Computed values

BaMg2F6 in P4/mmm was studied in r2SCAN, where its mean Bader charge (Ba) equals 1.71 e, its mean Bader charge (Mg) equals 1.80 e and its mean Bader charge (F) equals -0.88 e.